Calculated properties

We ran SevenNet-l3i5 (machine-learned potential) on Mg2SnGe2O8 in C2/m and found that its ΔE<sub>f</sub> is -2.0 eV/atom.